Compound; Symmetry; Case; Method; Remark; Energy relative to the P-3m1 structure [meV/atom]
SrAg2Te2; C2/c, #15; -; MACE-MPA-0 (machine-learned potential); -; 50.73
PtAuPb2; Pmma; -; WC; doubtful: it includes the strain energy of another functional's geometry; 41.39
Zn2InSb2; I4/mmm, #139; -; WC; doubtful: it includes the strain energy of another functional's geometry; 46.52
Ag3In2; Fddd, #70; -; DFT-r2SCAN; doubtful; 53.00
NiO2; Fm-3m, #225; -; PET-MAD-S 1.6 (machine-learned potential); doubtful: it includes the strain energy of another functional's geometry; 501.7
MgTe; F-43m, #216; -; RPA@r²SCAN; -; -75.21
Sc2CI2; R-3m, #166; R-3m before relaxation; rev-vdW-DF2; -; 0.65
Sr3As2; Immm; -; RPA@r²SCAN; doubtful: it includes the strain energy of another functional's geometry; 95.69
SrTiV2O8; P-3m1, #164; P-3 before relaxation; LDA+U; doubtful: it includes the strain energy of another functional's geometry; 0.02